Computed values

## BSG oxide with a 4:15 B-to-Si atomic ratio (simulation cell Si30B8O72), one HF molecule, at one cell's lowest site, centred 2.64 Å from the nearest atom of the undisturbed glass, closest contact H to O 1.69 Å
r2SCAN on r2SCAN+rVV10 geometries results
remark: not checked against measurements; the glass is a bond-switching model
solution energy (from the free gas, negative if bound): -0.42 eV

## rearranged form of fluorinated β-Ga2O3(010), with terminal F and bridging F, recoil ejection of O from the surface, kick 50° from the outward normal at a random open azimuth to the O atom, which has 3 O-Ga bonds to the surface and lies 1.75 Å below the highest atom, 1.37 nm² cell at 0 K, one trajectory after a recoil of 12.45 eV
r2SCAN molecular dynamics results
force pulling the O back (at 6.87 fs): 3.21 eV/Å
force pulling the O back (at 14.79 fs): 2.66 eV/Å
force pulling the O back (at 25.26 fs): 0.79 eV/Å
force pulling the O back (at 36.03 fs): 1.10 eV/Å
force pulling the O back (at 48.69 fs): 0.80 eV/Å
force pulling the O back (at 66.17 fs): 0.32 eV/Å

## titanium on Sc sites in the Al3Sc(111) / N-terminated WC-type TaN(0001) coincidence interface, one solute atom per 0.87 nm², matched at 1:4 surface cells, rotated by 0°, TaN strained by -1.6% and -1.6%
r2SCAN results
remark: this method missed its lab check; an idealized interface, with no sites tried inside the TaN; the conductor would break within itself first; the fracture surfaces are metastable
Rice-Wang change in the work of separation per solute atom (negative if embrittling) (solute on the Al3Sc fracture surface): -0.27 eV
change in the work of separation per area (solute on the Al3Sc fracture surface): -0.05 J/m²

## aqueous In(NH2)2(NH3)-NHIn(NH2)2(NH3) + HCl reaction (In–N cleavage, InN cluster model), 3 further explicit waters, etchant at 1 mol/L, its parts already together, a path on which the metal first binds the new group
ωB97M-V/SMD//B3LYP-D4 results
remark: this method missed its lab check; the metal has fewer neighbors than in many solids, so may react far more easily than its film; the metal may hold too few waters; ωB97M-V's barriers on metals are below measured ones; forms with a further bridge, which can be much lower, were left out
Gibbs energy barrier at 25 °C (largest rise from the reactants or any minimum reached first): 64.9 kJ/mol
log10 of the Eyring rate per bond in s⁻¹ (25 °C, 1 mol/L of preassociated etchant): 1.4

## C [Fd-3m], boron at a substitutional site paired with boron at a substitutional site (B_C–B_C), charge 0, D3d symmetry, atom: one of the defect's two B, with 3 C and 1 B as neighbours
r2SCAN results
single-atom (Einstein) wavenumber (stiffest axis, with all other atoms held): 1043 cm-1
single-atom (Einstein) wavenumber (middle axis, with all other atoms held): 1031 cm-1
single-atom (Einstein) wavenumber (softest axis, with all other atoms held): 645 cm-1

## bare alpha-Al2O3 (0001), Ta atom (bonded to 4 N, and to O of the surface) of intact adsorbed Ta(NtBu)(NEt2)3, coverage 0.73 per nm²
r2SCAN ΔSCF on r2SCAN+rVV10 geometries results
remark: not checked against measurements; partly dissociated, with a bond stretched by over 18%; less sure for a transition metal in a compound
core-level Ta 4f7/2 binding-energy shift (relative to Ta bonded to 4 N in gaseous Ta(NtBu)(NEt2)3): 1.20 eV
initial-state part of the Ta 4f7/2 shift (relative to Ta bonded to 4 N in gaseous Ta(NtBu)(NEt2)3): 1.97 eV
final-state (screening) part of the Ta 4f7/2 shift (relative to Ta bonded to 4 N in gaseous Ta(NtBu)(NEt2)3): -0.77 eV

## amorphous In-Ga-Zn-O (In:Ga:Zn = 2:3:1), In atom (bonded to 5 O at 2.06 to 2.22 Å), defect-free, quenched sample 4
HSE06 on r2SCAN geometries results
remark: such values missed their lab check, which had only other elements; a learned potential made the glass; the sign means little, as η is near 1
quadrupole coupling C_Q of ¹¹⁵In: 144 MHz

## baddeleyite (ZrO2), fluorine on the oxygen site paired with carbon on the oxygen site (F_O–C_O), charge 0, spin 1/2, on the O site with 4 Zr at a mean 2.21 Å and the O site with 3 Zr at a mean 2.09 Å, about C1 symmetry, nucleus: Zr with 5 O at 2.03 to 2.30 Å, 1 C at 2.20 Å and 1 F at 2.35 Å, 2.2 Å from the atom with the most spin
r2SCAN on HSE06 geometries results
remark: this charge is never the stable one; the isotropic part lacks core polarization; in a test radical the isotropic part was over 25% off the all-electron value
axial ⁹¹Zr hyperfine coupling b (A∥ = a + 2b): -6.22 MHz